Computed values

LiPdAgH3 (space group P3m1) by r²SCAN => formation energy -0.10 eV atom⁻¹
Na4Mg4Bi3Sb (space group Pmc2_1, #26) by a learned potential, Reuss's bound at 300 K, on a structure that the potential relaxed and DFT didn't => Reuss bulk modulus at 300 K from a machine-learning interatomic potential 29.5 GPa